crystal; space group; case; method; result
Ba8Bi4O3; I4/mmm; -; r2SCAN+rVV10; "shear modulus G 15 GPa; elastic modulus (E) 40 GPa"
ScHf5Si4; Amm2; -; r2SCAN meta-GGA; incompressibility 138 GPa
HgZn3O4; Pmn21; (120) surface; r2SCAN meta-GGA; surface energy γ 0.87 J/m2
CaAgSn; P-6m2; -; r2SCAN, from the Fermi surface; mean plasma frequency 3.02 eV
Mn4FeGe3; P-31m; (2-1-12) facet; r2SCAN meta-GGA; work function Φ 4.30 eV
Ca2LaAgF8; I4/mmm; temperature: 300; HSE06 hybrid DFT; lattice part of the thermal conductivity parallel to c at 300 K (Boltzmann transport theory, HSE06 hybrid DFT) 2.13 W m-1 K-1
MnBO3; C2/c; -; HSE06 hybrid DFT; "maximum phonon frequency ω_max at Γ (HSE06, no NAC) 1301 cm-1; maximum IR mode intensity calculated with HSE06 1761 km/mol per formula unit; HSE06 total integrated infrared absorption intensity per unit volume 110.21 km/mol per Å³; relative contribution of the most intense peak to the total infrared intensity at the HSE06 level 35 %; wavenumber of the most intense infrared band calculated with HSE06 1218 cm-1"
FeZrSbO6; P312; -; r2SCAN+U; "volumetric mass density 5.82 g/cm³; energy above the convex hull of competing phases 53 meV/atom"